Calculated properties

Within r²SCAN+rVV10, Tl3In2Br5 [C2/m] is found to have a volume of 35.6 Å³ per atom. Ba4Mg3Ag [P4/mmm] was studied in DFT (r2SCAN), where its interband ε2 (3 eV) equals 7.6 and its interband ε2 (5 eV) equals 2.8. RbBaUSe4 [I4mm] was studied in r²SCAN+rVV10, where its mean Bader charge (Rb) equals 0.82 e, its mean Bader charge (Ba) equals 1.53 e, its mean Bader charge (U) equals 1.97 e and its mean Bader charge (Se) equals -1.08 e. Within r²SCAN+rVV10, Sr2MnGeSe5 [Cmc2_1] is found to have an elastic constant (C44) of 17.9 GPa, an elastic constant (C55) of 31.1 GPa and an elastic constant (C66) of 24.8 GPa.